crystal  space group  system  functional  transverse speed of sound in a polycrystal [km/s]  elastic Debye temperature [K]  lab value
AgCu2Sn  P4/mmm  -  DFT-PBE  1.604  213.1  -
ordered Ge0.125Si0.875  Amm2, #38  -  DFT-PBEsol  4.697  567.1  -
ordered AlSb0.25As0.75  Pmm2, #25  -  DFT-r2SCAN  3.271  372.9  -
NaMgF3  Pm-3m  -  DFT-r2SCAN  4.049  588.5  -
Hf2LuZr  Pmm2, #25  -  DFT-PBE  2.224  255.5  -
CaO6SrZr2  Cmmm, #65  -  r2SCAN+rVV10  4.429  615.0  -
CGe4Si7  Cm, #8  -  DFT-PBEsol  3.940  488.5  -
Br2HKMg  Pmmm, #47  -  DFT (LDA)  2.407  284.7  -
ordered Sn0.125Si0.875  I-42m, #121  -  DFT (LDA)  4.240  503.9  -
CdHgSeTe  I-4m2, #119  -  Stillinger-Weber (force field)  1.689  179.5  -
Ge2O8SnTi  Cmmm, #65  -  DFT-PBEsol  4.398  669.1  -
Pb2ZrGeO6  Amm2  -  DFT-PBEsol  2.235  313.2  -
Ga3O6Sc  R-3, #148  R-3 order with 50% unlike pairs  MACE-MPA-0+D3(BJ) (machine-learned potential)  3.746  574.2  -
AlInO3  R3, #146  -  SevenNet-0+D3(BJ) (machine-learned potential)  3.565  540.5  -
diamond-cubic Ge  Fd-3m  -  DFT-PBE  2.952  336.8  transverse speed of sound 3.207 km/s (cubic, 0 K), Debye temperature 374 K (pure)
Hf2YZr  Pmm2, #25  -  DFT-PBEsol  2.305  265.8  -